First-principles data

Calculations on HfRuIrAl [F-43m] (on the lattice of TiRuIrAl) with PET-OMat-S (machine-learned potential) yield a lowest zone-centre optic mode frequency (negative when imaginary) of 196.8 cm⁻¹.